Calculated properties

We ran HSE06+D3(BJ) on C₂N₂S₂Se in Pnma, no. 62 (+3.6% biaxial strain in the (001) plane, other dimensions held) and found that its calculated smallest direct gap is 3.521 eV.
We ran HSE06 hybrid DFT on CdS in P3m1 and found that its calculated smallest direct gap is 2.205 eV. In experiments on CdS (P63mc), the band gap is 2.42 eV (bulk).
We ran HSE06+D3 on CI3F3Si in C2/m and found that its calculated smallest direct gap is 4.133 eV.
We ran r2SCAN+D3(BJ) on TiBr2I2 in Cmmm (+1.8% shear strain between [001] and [100]) and found that its calculated smallest direct gap is 0.460 eV.
We ran HSE06+D3(BJ) on PtHf₂S₆ in R-3, no. 148 (at 2 GPa) and found that its calculated smallest direct gap is 2.251 eV and its median energy of the optical transitions is 4.630 eV.
When Al₃Ga₄As₇ in R3, no. 146 is calculated with PBEsol0, the calculated smallest direct gap is 2.518 eV.
When C10H18Br2N4S2Sn in P-1 (-1.2% uniaxial strain along [010]) is calculated with r2SCAN+rVV10 (remark: doubtful: the cell's symmetry or starting geometry may have kept it from a lower structure), the calculated smallest direct gap is 3.772 eV.
We ran HSE06 hybrid DFT on MgLiSeH in R-3m, no. 166 and found that its calculated smallest direct gap is 4.548 eV and its hole mass (harmonic mean over directions) is 0.722 m_e.
We ran HSE06@PBE on Zn₄CdSeTe₄ in Cm, no. 8 and found that its calculated smallest direct gap is 1.078 eV.
When Na₃Ba₃As₂Bi in P-62m, no. 189 (at 1.5 GPa) is calculated with HSE06 hybrid DFT, the calculated smallest direct gap is 1.374 eV and the hole mass (harmonic mean over directions) is 0.310 m_e.
When Zn₅Mg₂Se₂Te₅ in R3m, no. 160 is calculated with optB88-vdW, the calculated smallest direct gap is 0.644 eV.
When Ca3Mg2Li2P4 in P-3m1 is calculated with DFT (PBEsol), the calculated smallest direct gap is 1.927 eV.